Computed values

Fe1 Mg1 O4 Sc1 (#91), gap: HSE06, wavelength: 193, thickness: 500 by an independent-particle absorption spectrum (r2SCAN+U, shifted to HSE06's gap) => theoretical absorption onset relative to the band gap 0.21 eV, real refractive index (193 nm) 2.09, Δn(193 nm) 0.120
MgBeTi2V2O8 (C2221), gap: HSE06, wavelength: 589, thickness: 30 by an independent-particle absorption spectrum (r2SCAN+U, shifted to HSE06's gap) => theoretical absorption onset relative to the band gap 0.03 eV, real refractive index (589 nm) 2.97, Δn(589 nm) 0.234
magnesium thiogallate (#166) by an independent-particle absorption spectrum (r2SCAN, shifted to HSE06+D3's gap) => theoretical absorption onset relative to the band gap 0.82 eV
GaAlTe3 (Cmc21), gap: HSE06, wavelength: 589, thickness: 500 by an independent-particle absorption spectrum (r2SCAN, shifted to HSE06's gap) => theoretical absorption onset relative to the band gap 1.05 eV, real refractive index (589 nm) 3.30, Δn(589 nm) 0.457
LaZnPO (P4/nmm) by an independent-particle absorption spectrum (r2SCAN, shifted to HSE06's gap) => theoretical absorption onset relative to the band gap 1.23 eV, Δn(589 nm) 0.272, real refractive index (589 nm) 3.08
Na2Li2BaBi2 (R-3m) by an independent-particle absorption spectrum (r2SCAN, shifted to HSE06+D3's gap) => theoretical absorption onset relative to the band gap 0.47 eV
B17 Ga3 N18 (#38) by an independent-particle absorption spectrum (r2SCAN, shifted to HSE06's gap) => theoretical absorption onset relative to the band gap 0.06 eV, Δn(589 nm) 0.303, real refractive index (589 nm) 1.72
chalcopyrite lithium indium telluride (#122), gap: G0W0, wavelength: 589, thickness: 500 by an independent-particle absorption spectrum (r2SCAN+rVV10, shifted to G0W0's gap) => theoretical absorption onset relative to the band gap 0.07 eV, real refractive index (589 nm) 2.69, Δn(589 nm) 0.013
Ca5 Li1 Mg9 P9 S1 (#156), gap: G0W0, wavelength: 589, thickness: 500 by an independent-particle absorption spectrum (r2SCAN, shifted to G0W0's gap) => theoretical absorption onset relative to the band gap 1.88 eV, real refractive index (589 nm) 2.62, Δn(589 nm) 0.043
Ca5 Li2 S8 Si4 (#164) by an independent-particle absorption spectrum (r2SCAN+rVV10, shifted to HSE06's gap) => theoretical absorption onset relative to the band gap 0.01 eV, Δn(589 nm) 0.067, real refractive index (589 nm) 2.53
Dy1 N2 S1 Ta1 (#156) by an independent-particle absorption spectrum (r2SCAN, shifted to G0W0's gap) (remark: 4f levels left out) => theoretical absorption onset relative to the band gap 0.78 eV, Δn(589 nm) 0.037, real refractive index (589 nm) 3.06
Al1 Ga2 Li1 Mg6 Te9 (#8), gap: HSE06, wavelength: 589, thickness: 500 by an independent-particle absorption spectrum (r2SCAN+rVV10, shifted to HSE06's gap) => theoretical absorption onset relative to the band gap 0.28 eV, real refractive index (589 nm) 2.71, Δn(589 nm) 0.171
Al1 Ca2 O18 Sn5 Sr3 Y1 (#11), gap: HSE06, wavelength: 589, thickness: 500 by an independent-particle absorption spectrum (r2SCAN, shifted to HSE06's gap) => theoretical absorption onset relative to the band gap 0.26 eV, real refractive index (589 nm) 1.95, Δn(589 nm) 0.062
B6 H11 N5 O7 (#4), gap: HSE06, wavelength: 589, thickness: 500 by an independent-particle absorption spectrum (r2SCAN, shifted to HSE06's gap) => theoretical absorption onset relative to the band gap 0.62 eV, real refractive index (589 nm) 1.60, Δn(589 nm) 0.221
Li2 Mg1 S2 Se2 Si4 (#164) by an independent-particle absorption spectrum (r2SCAN+rVV10, shifted to HSE06's gap) => theoretical absorption onset relative to the band gap 0.39 eV, Δn(589 nm) 0.028, real refractive index (589 nm) 2.89
Nb3 O6 Sc1 (#182), gap: own, wavelength: 1550, thickness: 500 by r2SCAN => theoretical absorption onset relative to the band gap 0.01 eV, theoretical EP at the smallest direct gap 2.72 eV, real refractive index (1550 nm) 2.97, Δn(1550 nm) 0.899